## KBiO<sub>2</sub> (potassium bismuth oxide) [C2/c]
r²SCAN+rVV10 results
crystal density: 6.31 g/cc
ΔE vs. competing phases: -46 meV atom⁻¹
cohesive energy of the solid: 3.84 eV/atom